Computed values

LaYPd2Ga2 [P-3m1] | r²SCAN (remark: metallic, and in good metals electrons carry most of the heat) | bulk over shear modulus 4.59 | longitudinal sound speed 3.77 km/s | transverse sound speed 1.55 km/s | mean sound speed 1.75 km/s | Debye temperature 188 K | minimum lattice thermal conductivity 0.50 W/(m K)
SrCuSb2 [P4/nmm] | r²SCAN+rVV10 | permittivity at 633 nm (ε1) -1.2 | permittivity at 633 nm (ε2) 4.2
SrRuIrAs2 [I-4m2] | r²SCAN | interband ε2 (0.5 eV) 14 | interband ε2 (0.75 eV) 6.9 | interband ε2 (1 eV) 12 | interband ε2 (1.25 eV) 12 | interband ε2 (1.5 eV) 18 | interband ε2 (2 eV) 16
Ba4AgCuO6 [Cmcm] | r²SCAN | formation energy -2.14 eV/atom
ScFeB2 [Pnma] | r²SCAN | nearest neighbours (B–B) 1.72 Å | nearest neighbours (Fe–B) 2.11 Å | nearest neighbours (Sc–B) 2.45 Å
MgInSnBi [P4mm] | r²SCAN+rVV10 | volume 26.4 Å³/atom
Ir3Zn2Ga2 [R-3m] | r²SCAN | states at Fermi level with spin-orbit coupling 0.44 per eV per atom
ScMg4Ag [P4/mmm] | r²SCAN | formation energy -0.09 eV/atom
Fr2ZnF4 [I4/mmm] | r²SCAN + spin-orbit coupling | valence spin splitting 0.00 meV | valence spin splitting coefficient α 0.00 eV Å | conduction spin splitting 0.00 meV | conduction spin splitting coefficient α 0.00 eV Å
La6N3S4Cl [Pnma] | HSE06 | theoretical least direct gap 2.13 eV | theoretical band gap with spin-orbit coupling 2.05 eV
Ti4Mn3Ga [Pmmm] | r²SCAN | unscreened plasma energy of free electrons 3.76 eV | least unscreened plasma energy over polarisations 3.00 eV | lowest plasmon 17.16 eV | sunlight absorbed by an opaque piece 44 % | daylight through a 10 nm film 28 % | width of hyperbolic range 0.00 eV
Hf4Fe3Cu [P4/mmm] | r²SCAN | net spin moment (with spin-orbit coupling) 0.83 μB per formula unit
Y2Fe5Si4 [Fmmm] | r²SCAN | magnetisation 0.17 T | spin polarisation at Fermi level 10 %
Hf2AuIn [P4/mmm] | r²SCAN | states at Fermi level with spin-orbit coupling 0.68 per eV per atom
CeNi4B [P6/mmm] | r²SCAN | log moment slope with log volume 19.3 | hydrostatic bulk modulus 168 GPa
YScCr2B8 [Pmc21] | r²SCAN | theoretical band gap 0.00 eV
K3CuGe4 [Pmmn] | r²SCAN | nearest neighbours (Cu–Ge) 2.45 Å | nearest neighbours (K–Cu) 3.27 Å
La3BiO [Pm-3m] | r²SCAN+rVV10 | states at Fermi level with spin-orbit coupling 1.01 per eV per atom
CaYPd2Ga2 [P-3m1] | r²SCAN | bulk modulus 73 GPa
SmCoB5O10 [P21/c] | r²SCAN+U | electrons per atom (filled shells, O 2p) 4.9 | band centre from the valence band top (filled shells, O 2p) -3.68 eV
PtTeICl [P21/m] | r²SCAN+rVV10 | field gradient Vzz (Cl) -6.77 ×10²¹ V/m² | field gradient's asymmetry (Cl) 0.58 | quadrupole coupling size (Cl) 13.4 MHz | highest NQR line (Cl) 7.05 MHz
Sr3Sn4 [Immm], 119Sn nuclear gamma resonance (NGR) spectrum | r²SCAN | mean isomer shift against CaSnO3 or SnO2 2.09 mm/s
Y2CoC [Immm] | r²SCAN+rVV10 | bulk modulus 71 GPa
Sc5Rh4Au [P4/mmm] | r²SCAN | electrons per atom (filled shells, Sc 3d) 1.8 | band centre from the Fermi level (filled shells, Sc 3d) -2.56 eV | electrons per atom (filled shells, Rh 4d) 8.4 | band centre from the Fermi level (filled shells, Rh 4d) -2.85 eV | electrons per atom (filled shells, Au 5d) 9.6 | band centre from the Fermi level (filled shells, Au 5d) -5.34 eV